Crystal & Space group & System & Theory & Theoretical widest gap near the Fermi level [eV] & Theoretical gap between filled and empty levels [eV] \\
\hline
Cd$_{3}$ZnS$_{3}$Te & P1, no. 1 & v$_\text{Te}$[0] (next to 2 Cd and 2 Zn), 32-atom host supercell & MS0 & 1.369 & 1.369 \\